DFT results

Compound & Space group & Method & Result \\
\hline
Ag8SeS2 & C2/m & DFT (r2SCAN) & plasma frequency 2.43 eV; rms Fermi velocity 5.64 ×10⁵ m/s; resistivity times mean free path 50.4 ×10⁻¹⁶ Ω m²; lowest plasma frequency 1.53 eV; highest plasma frequency 3.09 eV; resistivity times mean free path along best axis 32.0 ×10⁻¹⁶ Ω m² \\
Sc$_{2}$AuAl & Amm2, orthorhombic & DFT (r2SCAN) & plasma frequency 3.54 eV; rms Fermi velocity 4.05 ×10⁵ m/s; resistivity times mean free path 16.8 ×10⁻¹⁶ Ω m²; lowest plasma frequency 2.59 eV; highest plasma frequency 4.68 eV; resistivity times mean free path along best axis 10.8 ×10⁻¹⁶ Ω m² \\
Ti5NbRu6 & Immm & DFT (r2SCAN) & plasma frequency 4.32 eV; rms Fermi velocity 6.21 ×10⁵ m/s; resistivity times mean free path 16.9 ×10⁻¹⁶ Ω m²; lowest plasma frequency 4.04 eV; highest plasma frequency 4.56 eV; resistivity times mean free path along best axis 15.1 ×10⁻¹⁶ Ω m² \\
Ba$_{2}$Pt$_{3}$CuGa$_{4}$ & P$\bar{4}$m2, tetragonal & DFT (r2SCAN) & plasma frequency 4.19 eV; rms Fermi velocity 5.34 ×10⁵ m/s; resistivity times mean free path 15.5 ×10⁻¹⁶ Ω m²; lowest plasma frequency 2.77 eV; highest plasma frequency 4.74 eV; resistivity times mean free path along best axis 12.0 ×10⁻¹⁶ Ω m² \\
Ni$_{2}$In$_{3}$ & P$\bar{3}$m1, trigonal & DFT (r2SCAN) & plasma frequency 5.15 eV; rms Fermi velocity 7.57 ×10⁵ m/s; resistivity times mean free path 14.7 ×10⁻¹⁶ Ω m²; lowest plasma frequency 4.28 eV; highest plasma frequency 5.54 eV; resistivity times mean free path along best axis 12.9 ×10⁻¹⁶ Ω m² \\
RhPtGaAl & P4mm, tetragonal & DFT (r2SCAN) & plasma frequency 6.15 eV; rms Fermi velocity 7.28 ×10⁵ m/s; resistivity times mean free path 10.3 ×10⁻¹⁶ Ω m²; lowest plasma frequency 3.96 eV; highest plasma frequency 6.99 eV; resistivity times mean free path along best axis 7.86 ×10⁻¹⁶ Ω m² \\
Sc$_{2}$Mg$_{2}$CuAu$_{2}$Zn & P$\bar{4}$m2, tetragonal & DFT (r2SCAN) & plasma frequency 5.27 eV; rms Fermi velocity 5.93 ×10⁵ m/s; resistivity times mean free path 11.2 ×10⁻¹⁶ Ω m²; lowest plasma frequency 5.17 eV; highest plasma frequency 5.32 eV; resistivity times mean free path along best axis 10.9 ×10⁻¹⁶ Ω m² \\
Ca$_{2}$IrN$_{2}$ & I4/mmm, tetragonal & DFT (r2SCAN) & plasma frequency 1.95 eV; rms Fermi velocity 2.48 ×10⁵ m/s; resistivity times mean free path 33.1 ×10⁻¹⁶ Ω m²; lowest plasma frequency 1.76 eV; highest plasma frequency 2.28 eV; resistivity times mean free path along best axis 27.8 ×10⁻¹⁶ Ω m² \\
HgPd$_{2}$PtO$_{6}$ & Cmmm, orthorhombic & DFT (r2SCAN) & plasma frequency 0.68 eV; rms Fermi velocity 1.21 ×10⁵ m/s; resistivity times mean free path 160 ×10⁻¹⁶ Ω m²; lowest plasma frequency 0.31 eV; highest plasma frequency 1.04 eV; resistivity times mean free path along best axis 80.7 ×10⁻¹⁶ Ω m² \\
RuIr$_{2}$Ga$_{3}$ & Cmmm, orthorhombic & DFT (r2SCAN) & plasma frequency 5.64 eV; rms Fermi velocity 9.42 ×10⁵ m/s; resistivity times mean free path 15.3 ×10⁻¹⁶ Ω m²; lowest plasma frequency 5.32 eV; highest plasma frequency 5.89 eV; resistivity times mean free path along best axis 14.0 ×10⁻¹⁶ Ω m² \\
Rh5CuZn2B2 & P4/mbm & DFT (r2SCAN) & plasma frequency 4.59 eV; rms Fermi velocity 5.15 ×10⁵ m/s; resistivity times mean free path 12.8 ×10⁻¹⁶ Ω m²; lowest plasma frequency 2.50 eV; highest plasma frequency 7.13 eV; resistivity times mean free path along best axis 5.59 ×10⁻¹⁶ Ω m² \\
BaCaRu2Si2 & P4mm & DFT (r2SCAN) & plasma frequency 2.38 eV; rms Fermi velocity 3.19 ×10⁵ m/s; resistivity times mean free path 29.1 ×10⁻¹⁶ Ω m²; lowest plasma frequency 2.37 eV; highest plasma frequency 2.39 eV; resistivity times mean free path along best axis 27.5 ×10⁻¹⁶ Ω m² \\
Ba$_{2}$AuIn$_{3}$ & Cm, monoclinic & DFT (r2SCAN) & plasma frequency 2.80 eV; rms Fermi velocity 3.77 ×10⁵ m/s; resistivity times mean free path 28.2 ×10⁻¹⁶ Ω m²; lowest plasma frequency 2.25 eV; highest plasma frequency 3.38 eV; resistivity times mean free path along best axis 20.3 ×10⁻¹⁶ Ω m² \\
TbPdIn & P$\bar{6}$2m, hexagonal & DFT (r2SCAN) & plasma frequency 3.73 eV; rms Fermi velocity 3.54 ×10⁵ m/s; resistivity times mean free path 16.1 ×10⁻¹⁶ Ω m²; lowest plasma frequency 2.93 eV; highest plasma frequency 4.97 eV; resistivity times mean free path along best axis 9.66 ×10⁻¹⁶ Ω m² \\
ScNb$_{5}$Mo$_{6}$ & Immm, orthorhombic & DFT (r2SCAN) & plasma frequency 5.78 eV; rms Fermi velocity 4.87 ×10⁵ m/s; resistivity times mean free path 8.02 ×10⁻¹⁶ Ω m²; lowest plasma frequency 5.29 eV; highest plasma frequency 6.53 eV; resistivity times mean free path along best axis 6.41 ×10⁻¹⁶ Ω m² \\
Np2N3 & Ia-3 & DFT (r2SCAN) & plasma frequency 0.57 eV; rms Fermi velocity 0.85 ×10⁵ m/s; resistivity times mean free path 140 ×10⁻¹⁶ Ω m²; spin polarisation of current 100 % \\